[r²SCAN+rVV10] rhombohedral RbYbS2 in #166: nearest neighbours (Yb–S) = 2.72 Å, nearest neighbours (Rb–S) = 3.29 Å
[r²SCAN + SOC] rhombohedral Ba3W2O9 in #167, holes (remark: The holes are so heavy that they may hop rather than move in bands, which the calculation assumes): highest power factor over relaxation time (300 K) = 6.0 ×10¹⁰ W/(m K² s), highest power factor over relaxation time (600 K) = 6.6 ×10¹⁰ W/(m K² s), highest power factor over relaxation time (900 K) = 6.2 ×10¹⁰ W/(m K² s)
[HSE06 + SOC] monoclinic Rb3TlO3 in #14, holes (remark: The holes are so heavy that they may hop rather than move in bands, which the calculation assumes): Seebeck coefficient at 600 K (doping 1e+18 per cm³) = 802 μV/K, Seebeck coefficient at 600 K (doping 1e+19 per cm³) = 603 μV/K, Seebeck coefficient at 600 K (doping 1e+20 per cm³) = 405 μV/K, Seebeck coefficient at 600 K (doping 1e+21 per cm³) = 206 μV/K
[r²SCAN+U] AgNiFeF6 in P-31c, at 300 K: lattice thermal conductivity within one 100 nm grain (a) = 2.1 W/(m K), lattice thermal conductivity within one 100 nm grain (b) = 2.1 W/(m K), lattice thermal conductivity within one 100 nm grain (c) = 0.97 W/(m K)